compound  space group  system  method  remark  result
U<sub>5</sub>O<sub>4</sub>S<sub>5</sub>  I4/mmm  -  DFT (PBEsol)  -  largest atomic moment 1.90 μB; magnetisation 0.55 T; size of the spin polarisation at Fermi level 93 %; lead of parallel spins over the best other order 15 meV per magnetic atom
(110) RhGa<sub>5</sub> surface  I4/mcm  -  DFT (r2SCAN)  on the first side of (110), next to Rh  energy of H2's fragments side by side in r2SCAN -0.01 eV
(001) stannite Cu<sub>2</sub>CdGeTe<sub>4</sub> surface  -  -  RPBE  relaxed again to a volume 9% larger than its try's  adsorption energy of H by RPBE 0.96 eV; adsorption energy of OH by RPBE 1.22 eV; adsorption energy of H less that of OH by RPBE -0.26 eV
LaTi<sub>2</sub>Rh<sub>2</sub>  I4/mmm  O interstitial defect (O<sub>i</sub>)  DFT (r2SCAN)  -  binding energy of one added O atom 3.78 eV; volume that one added O atom takes up 4.6 Å³; change of the cell's net moment with one O atom added 0.00 μB
Gd<sub>2</sub>MoO<sub>6</sub>  I4<sub>1</sub>/acd  -  r2SCAN+U  -  energy of formation -3.11 eV per atom
yttrium tetraboride  P4/mbm  -  r2SCAN+rVV10  -  net moment 0.00 μB per atom
layered hexagonal MgMoN<sub>2</sub>  -  Mo monovacancy (VMo)  the study of a defect in HSE06 (with r2SCAN's lattice and size correction)  -  defect's deepest level by HSE06, from the nearer band edge 0.44 eV
CdBeSe2  Pna21  -  G0W0 with spin-orbit coupling  -  calculated band gap 3.18 eV
Hf<sub>2</sub>BN  Cmcm  dilute As dopant  DFT (r2SCAN)  -  heat of solution of As on N's site 0.60 eV; heat of solution of As on N's site at saturation 3.00 eV; change of volume by one atom of As on N's site 17.1 Å³
CsVN<sub>2</sub>  Fd-3m  -  DFT (r2SCAN)  -  energy of formation -0.96 eV per atom
tetragonal PbTiO3  P4mm  (102) surface  DFT (r2SCAN)  -  surface energy 0.84 J/m²
tetragonal barium tungstate  -  -  hybrid DFT (HSE06)  -  calculated least direct gap 6.36 eV; calculated band gap with spin-orbit coupling 6.27 eV